FrLi2AgS2 [C2/m] was studied in WC (remark: doubtful: it includes the strain energy of another functional's geometry), where its ΔH_mix relative to FrLi₃S₂ (P3̄m1) and FrAg₃S₂ (P3̄m1) equals -21.62 meV per atom.